Simulation summary

Lu3TaO7 (lutetium tantalum oxide) in C2221, gap: HSE06, wavelength: 1460, pitch: 656, height: 1168 by Meep, on r²SCAN with the gap of HSE06 -> efficiency of a flat lens's zone at 1460 nm 54.2 %